{"compound": "substitutional F on the O site in amorphous Ga-Zn-O (Ga:Zn = 1:2)", "system": "O site with original O–Zn bond lengths of 1.90, 1.92, 1.95 and 2.04 Å, E_F at the CBM, referenced to ½F2 and ½O2", "method": "r2SCAN", "remark": "a learned potential made the glass; not checked against measurements; one site in one model", "ΔE_f (charge +1) [eV]": -0.87}
{"compound": "SiBrCl2 adsorbed on C49 TiSi2(021) with Si termination (a < c < b setting)", "method": "r2SCAN+rVV10//rev-vdW-DF2", "remark": "the same calculation in rev-vdW-DF2 missed its lab check; some starts fell apart, so it may be short-lived", "formation energy relative to HCl(g), SiH4(g), HBr(g) and H2(g) [eV]": -3.38}
{"compound": "CH2CCCHCHC on Al/Ir-terminated IrAl(110)", "method": "optB88-vdW//rev-vdW-DF2", "remark": "the same calculation in rev-vdW-DF2 missed its lab check", "energy of formation from CH4(g) and H2(g) [eV]": 7.21}
{"compound": "N_ad on Mo(111)", "method": "rev-vdW-DF2", "remark": "this method missed its lab check", "energy of formation from NH3(g) and H2(g) [eV]": -0.74}
{"compound": "single N-for-O substitution in an amorphous oxide with cation composition In:Ga:Zn = 4:1:1", "system": "E_F at CBM, vs. ½N2 and ½O2, original O-site coordination: 1 Ga (1.82 Å) + 2 In (2.11, 2.17 Å)", "method": "DD-PBE0", "remark": "a learned potential made the glass; not checked against measurements, and a related check on crystals missed; one site in one model", "ΔE_f (charge +1) [eV]": 5.95, "ΔE_f (charge -1) [eV]": 4.14}
{"compound": "PH* on mixed Ru/Si-terminated RuSi(110) (CsCl structure)", "method": "r2SCAN+rVV10//rev-vdW-DF2", "remark": "the same calculation in rev-vdW-DF2 missed its lab check", "energy of formation from PH3(g) and H2(g) [eV]": -0.95}
{"compound": "NH2 on Ir(111) with 1.9 preadsorbed MeCp ligands per nm²", "system": "in-plane cell area 1.61 nm²", "method": "r2SCAN+rVV10//rev-vdW-DF2", "remark": "the same calculation in rev-vdW-DF2 missed its lab check on clean surfaces", "energy of formation from NH3(g) and H2(g) [eV]": -0.29}
{"compound": "NiO(dmap) adsorbed on Ni(111)", "system": "dmap: 1-dimethylamino-2-propoxide", "method": "rev-vdW-DF2", "remark": "this method missed its lab check", "ΔE_form, energy zero set by solid Ni and CH4, H2O, NH3 and H2 gases [eV]": 3.74}
{"compound": "single N-for-O substitution in an amorphous oxide with cation composition In:Ga:Zn = 1:2:1", "system": "O site originally coordinated by Ga (1.84 Å), Zn (1.92 Å) and In (2.10 Å), E_F at the CBM, referenced to ½N2 and ½O2", "method": "HSE06 (relaxed in HSE06)", "remark": "a learned potential made the glass; not checked against measurements, and a related check on crystals missed; one site in one model", "ΔE_f (charge +1) [eV]": 6.10, "ΔE_f (charge 0) [eV]": 4.45}
{"compound": "CH3C(CH)CH3 on Rh(111)", "method": "rev-vdW-DF2", "remark": "this method missed its lab check", "energy of formation from CH4(g) and H2(g) [eV]": 2.37}
{"compound": "surface-bound MoCl2 on (10-11)-oriented hexagonal MoSi2 with silicon termination", "method": "optB88-vdW//rev-vdW-DF2", "remark": "the same calculation in rev-vdW-DF2 missed its lab check; a bond is so stretched that an adsorbate may be little more than its pieces; some starts fell apart, so it may be short-lived", "formation energy relative to Mo(s), HCl(g) and H2(g) [eV]": -2.12}
{"compound": "CH3C(CH)CH2 on Al/Rh-terminated RhAl(110)", "method": "rev-vdW-DF2", "remark": "this method missed its lab check", "energy of formation from CH4(g) and H2(g) [eV]": 3.59}
{"compound": "CHCHCH2O on Co(0001)", "method": "r2SCAN+rVV10//rev-vdW-DF2", "remark": "the same calculation in rev-vdW-DF2 missed its lab check", "ΔE_f (vs. CH4(g), H2O(g), H2(g)) [eV]": 3.34}
{"compound": "H_i point defect near the interface of a-Al2O3 on a-InGaZn4O7", "system": "2.1 Å into the amorphous InGaZn4O7 from interface 2, bonded to 1 O at charge +1, bonded to 1 O at charge -1, Fermi level at the VBM of amorphous InGaZn4O7, against H2 molecules", "method": "r2SCAN", "remark": "one site in one model; includes a wider rearrangement of the stack; the H stays a proton, with its electrons on the stack's own atoms; not converged with the cell's size; its depth differs with its charge; not checked against measurements", "ΔE_f, charge state -1 [eV]": 2.65}
{"compound": "SiHN(C(CH3)(NCH3))(CH3) adsorbed on Si-terminated IrSi(011) (axes b < a < c)", "method": "r2SCAN+rVV10//rev-vdW-DF2", "remark": "the same calculation in rev-vdW-DF2 missed its lab check", "formation energy relative to CH4(g), NH3(g), SiH4(g) and H2(g) [eV]": 1.26}
{"compound": "cyclic CH(SiI)CHCHCHCH adsorbed on Si-terminated Mo3Si(110)", "method": "RPBE//rev-vdW-DF2", "remark": "the same calculation in rev-vdW-DF2 missed its lab check", "formation energy relative to HI(g), SiH4(g), CH4(g) and H2(g) [eV]": 5.75}
{"compound": "O_i in a-In-Ga-Zn-O (In:Ga:Zn = 2:1:1)", "system": "at a site where it rests at charge 0 as a peroxide ion, with O bonded to Zn at 2.09 Å, Zn at 2.13 Å, In at 2.36 Å, and O bonded to Ga at 1.95 Å, Zn at 2.08 Å, In at 2.36 Å, Fermi level at the conduction band minimum, against ½O2", "method": "DD-PBE0", "remark": "a learned potential made the glass; not checked against measurements, and a related check on crystals missed; one site in one model; includes a lasting rearrangement of the glass", "ΔE_f (charge -2) [eV]": -1.80}
{"compound": "O_i defect in amorphous In-Ga oxide, cation ratio In:Ga = 2:1", "system": "site of a peroxide dumbbell at defect charge 0, one O lying 1.88 Å from Ga and 2.39 Å from In, its partner 1.90 Å from Ga and 2.23 Å from In, Fermi level at E_C, half of one O2 molecule as reference", "method": "DD-PBE0", "remark": "a learned potential made the glass; not checked against measurements, and a related check on crystals missed; a single hole may be bound too weakly; one site in one model; a lower form of another sort isn't counted", "ΔE_f (charge -1) [eV]": 0.38}
{"compound": "adsorbed cyclo[CH2CH2CH2CHCH2CH2CHCH] on the Al-terminated θ-CuAl2(001) surface", "method": "rev-vdW-DF2", "remark": "this method missed its lab check", "energy of formation from CH4(g) and H2(g) [eV]": 6.27}
{"compound": "O vacancy in the vicinity of the a-Al2O3/a-HfO2 interface", "system": "with the Fermi level at the a-HfO2 VBM and O2 molecules as reference state, 0.3 Å into a-Al2O3 from interface 2, bonds to 1 aluminum and 2 hafnium", "method": "HSE06", "remark": "one site in one model; the defect moves or rebonds away from this site; not converged with the cell's size; a lower structure may be missing; not checked against measurements", "ΔE_f, charge state +2 [eV]": -3.37}
{"compound": "Cl_i defect in amorphous In-Zn oxide, cation ratio In:Zn = 1:3", "system": "mean over sites, E_F = E_CBM, vs. ½Cl2", "method": "HISS", "remark": "a learned potential made the glass; not checked against measurements", "ΔE_f (charge -1) [eV]": -0.79}
{"compound": "interstitial O in amorphous In-Ga-Zn oxide (In:Ga:Zn = 1:1:4)", "system": "at a site where it rests at charge 0 as a peroxide ion, with O bonded to Zn at 1.94 Å, Zn at 2.02 Å, Zn at 2.26 Å, and O bonded to In at 2.11 Å, In at 2.19 Å, Fermi level at the conduction band minimum, against ½O2", "method": "r2SCAN", "remark": "a learned potential made the glass; not checked against measurements, and a related check on crystals missed; a single hole may be bound too weakly; one site in one model", "ΔE_f (charge -1) [eV]": 0.25}
{"compound": "SiH2OCH3 on Si-terminated NbSi2(10-12)", "method": "rev-vdW-DF2", "remark": "this method missed its lab check; the surface itself rearranges", "formation energy relative to CH4(g), H2O(g), SiH4(g) and H2(g) [eV]": -0.85}
{"compound": "Cl_O in a-InGaZnO4 (cooling rate 270 K/ps)", "system": "averaged over sites, Fermi level at E_C, chemical potentials from ½Cl2 and ½O2", "method": "HSE06", "remark": "a learned potential made the glass; not checked against measurements; some of its traps are shallow in r2SCAN, and may ionise in a larger cell", "ΔE_f (charge -1) [eV]": 2.89}
{"compound": "CH3CH adsorbed on Si-terminated tetragonal WSi2(112)", "method": "rev-vdW-DF2", "remark": "this method missed its lab check; the surface itself rearranges", "energy of formation from CH4(g) and H2(g) [eV]": 1.11}
{"compound": "SiH2OC(CH3)(CHC(CH3)(O)) adsorbed on Ru(10-15)", "method": "RPBE//rev-vdW-DF2", "remark": "the same calculation in rev-vdW-DF2 missed its lab check; some starts fell apart, so it may be short-lived", "formation energy relative to CH4(g), H2O(g), SiH4(g) and H2(g) [eV]": 4.11}
{"compound": "CH3CH(CH3)NCHC on Si-terminated CoSi2(111)", "method": "optB88-vdW//rev-vdW-DF2", "remark": "the same calculation in rev-vdW-DF2 missed its lab check", "ΔE_f (vs. CH4(g), NH3(g), H2(g)) [eV]": 4.40}
{"compound": "interstitial O near the interface of amorphous HfO2 on amorphous In3GaZn2O8", "system": "1.8 Å into the amorphous In3GaZn2O8 from interface 1, bonded to 1 Hf + 1 O at charge +2, bonded to 1 Hf + 2 Zn at charge -2, Fermi level at the VBM of amorphous In3GaZn2O8, against O2 molecules", "method": "HISS", "remark": "one site in one model; not checked against measurements", "ΔE_f, charge state 0 [eV]": 0.64}
{"compound": "O vacancy near the interface of SiO2 on the polar faces of GaN", "system": "3.6 Å inside the a-SiO2 layer, measured from interface 1 with the Ga-face (0001) of GaN, site bonded to 2 Si atoms, with the Fermi level at the GaN VBM and the O2 molecule as the chemical-potential reference", "method": "HISS", "remark": "one site in one model; a nearby site is lower; a lower state of another sort isn't counted; not converged with the cell's size; not checked against measurements", "ΔE_f, charge state +2 [eV]": 0.56}
{"compound": "peroxide center from intrinsic hole trapping (q = +2) in amorphous indium-gallium-zinc oxide with a metal atom ratio of 3:1:2", "system": "mean value for sites at the upper valence band edge, Fermi level at E_c, measured from the defect-free film", "method": "DD-PBE0", "remark": "a learned potential made the glass; not checked against measurements, and a related check on crystals missed", "ΔE_f (charge +2) [eV]": 3.20}
{"compound": "single N-for-O substitution in an amorphous oxide with cation composition In:Ga:Zn = 2:3:1", "system": "for E_F at the conduction band minimum and ½N2 and ½O2 reservoirs, at the oxygen site formerly bound to gallium at 1.87 and 2.04 Å and indium at 2.26 and 2.41 Å", "method": "r2SCAN", "remark": "a learned potential made the glass; not checked against measurements, and a related check on crystals missed; a single hole may be bound too weakly; one site in one model; may include the glass's own relaxation", "ΔE_f (charge 0) [eV]": 4.74}
{"compound": "CH2C adsorbed on Si-terminated MnP-type RhSi(011) (axes b < a < c)", "method": "RPBE//rev-vdW-DF2", "remark": "the same calculation in rev-vdW-DF2 missed its lab check", "energy of formation from CH4(g) and H2(g) [eV]": 3.38}